Simulation summary

## Gd2Os3B5 (C2)
r²SCAN results
remark: the magnetic order is undecided
largest atomic moment: 7.02 μB
magnetisation: 0.00 T
size of the spin polarisation at Fermi level: 0.00 %
lead of parallel spins over the best other order: -3 meV per magnetic atom

## CrCu$_{23}$O$_{24}$ (P$\bar{1}$)
r2SCAN+U results
largest atomic moment: 2.84 μB
magnetisation: 0.00 T
lead of parallel spins over the best other order: -36 meV per magnetic atom